First-principles data

MnW2Ti (P4/nmm, tetragonal), +2.4% biaxial strain in the (001) plane, other dimensions held by r²SCAN → reflectance at 589 nm 56.78 %, refractive index at 589 nm 4.133, extinction coefficient at 589 nm 3.450, refractive index at 193 nm 1.086, extinction coefficient at 193 nm 2.980
GaTa2C MAX phase (P63/mmc, hexagonal), -1% biaxial strain in the (0001) plane by PET-MAD-S 1.6 (machine-learned potential) → energy relative to the unstrained cell 2.454 meV/atom, mean in-plane stress, positive in tension -2.857 GPa
Rb2BaCd2S4 (C2/m) by PET-MAD-S 1.6 (machine-learned potential) → formation energy -1.4 eV/atom
Fe2Mg2Ge2N (C2/m, monoclinic) by PBEsol → density 5.387 g/cm³, mean distance to the nearest neighbour 2.077 Å, lattice constant a 10.38 Å, lattice constant b 3.753 Å, lattice constant c 6.437 Å, β of the conventional cell 128.2 °
ordered In0.5Ga0.5P0.75As0.25 (Pm, monoclinic) by HSE06@PBE → computed smallest direct gap 0.959 eV
Ag2Mg2Sr3As4 (P-3m1, trigonal) by r2SCAN0 → computed smallest direct gap 1.695 eV
wurtz-kesterite ZnAg2SiS4, at 6 GPa by HSE06 → longest distance from Zn to its first shell of neighbours 2.313 Å, change in volume -7.654 %
InGa6As5Bi2 (Imm2, orthorhombic), +2.25% biaxial strain in the (001) plane by PBEsol → density of states within about 0.4 eV of the Fermi level 0.094 states/eV per atom, energy relative to the unstrained cell 5.928 meV/atom, mean in-plane stress, positive in tension 1.681 GPa
C50H48N6Se2 (P-1, triclinic) by r2SCAN+D3(BJ) → formation energy 0.0 eV/atom
Cd5HgO6 (C2/m), +1.6% biaxial strain in the (001) plane, other dimensions held by r²SCAN → reflectance at 589 nm 21.84 %, refractive index at 589 nm 2.629, extinction coefficient at 589 nm 0.535, refractive index at 193 nm 1.873, extinction coefficient at 193 nm 1.067
chalcopyrite InAgTe2, at 1 GPa by HSE06 → change in volume -2.366 %
H6VO3F3 (R3m, rhombohedral), at 6 GPa by PBEsol → magnetic moment 0.2 μB/atom
BiSnAs2 (R3m, rhombohedral) by HISS → density of states within about 0.2 eV of the Fermi level 0.470 states/eV per atom, mean Fermi velocity 6.555 10⁵ m/s
ordered TaAs0.5P0.5 (Imm2, orthorhombic), Imm2 order with 50% unlike pairs by MS-B86bl (remark: doubtful: it includes the strain energy of another functional's geometry) → energy relative to the Imm2 order with 17% unlike pairs -2.987 meV/atom
ordered SnSe0.5Te0.5, two-dimensional structure, -2.4% biaxial strain in its plane by GW (G₀W₀@r2SCAN) → computed smallest direct gap 0.641 eV
MnTiS8 (P422, tetragonal) by r2SCAN+rVV10 (remark: doubtful: it includes the strain energy of another functional's geometry) → formation energy -0.5 eV/atom
NbAg3S3Se (R3m, rhombohedral) by LDA (remark: doubtful: it includes the strain energy of another functional's geometry) → formation energy -0.4 eV/atom
AlBa2SbO6 (Fm-3m, cubic) by LDA → electron effective mass 0.25 m_e
PtCo4Mo (F-43m, cubic) by PBEsol → magnetic moment 0.5 μB/atom
Sn2TiSe6, two-dimensional structure by r²SCAN → lattice constant a 3.750 Å, lattice constant b 19.71 Å, mean distance to the nearest neighbour 2.641 Å, height between the outermost atoms 3.160 Å, shortest distance from Ti to its first shell of neighbours 2.595 Å, longest distance from Ti to its first shell of neighbours 2.614 Å
PtFeMnTi (Pmmm, orthorhombic) by PBEsol → bulk modulus 178 GPa
AlSc2YN4 (Cm, monoclinic) by SOGGA11 → hole mass (harmonic mean over directions) 0.503 m_e
Y4SeO2 (R-3m), +1% biaxial strain in the (11-20) plane by PBEsol → volume 19 Å³/atom
SnAl2BaO6 (P21/c, monoclinic), at 2.5 GPa by HSE06@PBE → computed smallest direct gap 4.892 eV